CsI4(001) [P21/c], t_film = 20.4 Å
functional: r2SCAN
calculated band gap: 2.0 eV

Cu3In2O6Sc [C2/m]
functional: HSE06
calculated band gap: 2.4 eV

As2Au2Cs2KNa [Pm]
functional: AM05
calculated band gap: 1.0 eV

IrTiZn2(110) [F-43m], t_film = 10.8 Å
functional: HISS+SOC
calculated band gap: 0.0 eV

As2GeNi5, (001)-oriented slab, approximately 11 Å thick, indexed in the ordered unit cell, with P on the outermost As sites
functional: PBEsol+DMFT
calculated band gap: 0.0 eV

CoFe3Mn(010) [Imm2], t_film = 5.2 Å
functional: HSEsol
calculated band gap: 0.0 eV

AsAuSn [C2]
functional: optB88-vdW
calculated band gap: 0.0 eV

Hf4N5Nb(001) [I4/m], t_film = 4.5 Å
functional: HSE06
calculated band gap: 0.0 eV

Ag2Ba2CaS4 [C2/m]
functional: HSE12
calculated band gap: 2.8 eV

FeCo5 [P4/mmm], (110) surface, 10.4 Å film
functional: PBEsol+DMFT
calculated band gap: 0.0 eV

Br3Cs(010) [Pnma], t_film = 13.1 Å
functional: HSE06
calculated band gap: 3.5 eV

Ag2Ba2S2Se [C2/m]
functional: HSE06
calculated band gap: 2.0 eV

YScGa, (100) film, about 8 Å thick (on the ordered crystal's own axes), with In for the outermost Ga
functional: SG4
calculated band gap: 0.0 eV

Ca3MoO6 [R-3]
functional: LDA
calculated band gap: 2.6 eV

PtSi2Y3Zn3(10-10) [P-62m], t_film = 5.9 Å
functional: HSE06
calculated band gap: 0.0 eV

ScNiCu [I4mm], (110) surface, 4.5 Å film
functional: r2SCAN
calculated band gap: 0.0 eV

Pt5In2Ga [Pbam]
functional: HSE06
calculated band gap: 0.0 eV

BGaN2 [Amm2]
functional: DD-PBE0
calculated band gap: 4.2 eV

Ga2Mn2Si(0001) [P-3m1], t_film = 5.0 Å
functional: HSE06
calculated band gap: 0.0 eV

InGaPAs [Pmm2], (010) surface, 18.3 Å film
functional: PBEsol
calculated band gap: 0.5 eV

AlGaSSe [P-3m1], ultrathin sheet, layer count 2
functional: HSE06+D3
calculated band gap: 2.5 eV

GeRu3 [P63/mmc]
functional: HSE06
calculated band gap: 0.0 eV

InO4Ta [C2]
functional: HSE06
calculated band gap: 4.9 eV

Al3Au4 [I4/mmm]
functional: optB86b-vdW
calculated band gap: 0.0 eV